1. Ba2PbS3 (P-3m1), P3m1 order with 17% unlike pairs: DFT-HSE06 crystal density 5.220 g/cm³, average nearest-neighbor distance 3.119 Å, lattice parameter along the a axis 4.434 Å, lattice parameter c 21.60 Å
2. rhombohedral Cd₇S₂Se₂Te₃ (R3m, rhombohedral), lattice fixed to that of Hg₇S₂Se₂Te₃: DFT-HSE06 calculated lowest direct bandgap 0.859 eV
3. cubic Sc₅AgS₈ (F-43m, cubic), under biaxial strain of +0.5% in the (111) plane: DFT-PBEsol V/N 21 A^3/atom
4. rhombohedral cesium hexafluoroiodate(V) (R-3m, rhombohedral): DFT-r2SCAN (remark: doubtful: two programs disagree under PBEsol) strong optical absorption onset E_onset at 10 μm⁻¹ 4.320 eV, index of refraction n for 193 nm light 1.623, k (193 nm) 0.000
5. monoclinic CsCuAs (C2/m, monoclinic), under biaxial strain of -0.5% in the (100) plane: r2SCAN+D3(BJ) V/N 30 A^3/atom
6. Cd3LaZr2 (P4/mmm): BEEF-vdW V/N 24 A^3/atom
7. K2MnCl4Br2 (I4/mmm), +2.4% uniaxial strain along [001], other dimensions held: DFT-PBEsol m_e* 0.70 m_e
8. cubic dichromium phosphide (Fm-3m, cubic): DFT-HSE06 mean density of states in a window of roughly ±0.4 eV centred on E_F 0.426 states/eV per atom, spin polarisation near the Fermi level -12.88 %, maximum spin magnetic moment on a single atom 3.343 μB
9. Ca2VO4 (Pbam), spins ferromagnetic: rMS-RPBEl directionally averaged hole effective mass (harmonic mean) 2.764 m_e, maximum spin magnetic moment on a single atom 1.010 μB
10. trigonal Zn₃STe₂ (P3m1, trigonal), -0.5% [1-100] uniaxial strain: DFT-r2SCAN V/N 25 A^3/atom
11. trigonal La₂NOCl (P3m1, trigonal): DFT-r2SCAN second-order elastic constant C33 88.64 GPa, second-order elastic constant C44 35.08 GPa, Poisson's ratio (Hill) 0.299, longitudinal sound velocity v_l (polycrystalline) 4.603 km s⁻¹, isotropic aggregate V_S 2.465 km s⁻¹, elastic-constant Debye temperature T_D 296.9 K
12. cubic Rb₂CuRhF₆ (Fm-3m, cubic): DFT-HSE06 V/N 15 A^3/atom